Computed values

Zr3Co2Ga4 intermetallic (space group P-6), substitutional Ir on the Co site (Ir(Co)) (next to 3 Ga and 6 Zr), 1 in 6
functional: DFT (LDA)
N(E) within ~0.4 eV of EF: 0.538 states/eV per atom

ordered Hf0.5Ti1.5CN (space group P4/mmm), neutral N vacancy defect (Vac(N)) (next to 2 Hf and 4 Ti), 32-atom cell
functional: vdW-DF3-opt2
N(E) within ~0.4 eV of EF: 0.312 states/eV per atom

YCo2Ga2 intermetallic (space group I4/mmm)
functional: DFT (r2SCAN)
N(E) within ~0.4 eV of EF: 0.594 states/eV per atom

TiSSe (space group Cmc21)
functional: rVV10
N(E) within ~0.4 eV of EF: 0.379 states/eV per atom
Hill shear modulus: 20.35 GPa
Young's modulus E in the Hill approximation: 51.98 GPa
Poisson's ratio νH in the Hill approximation: 0.277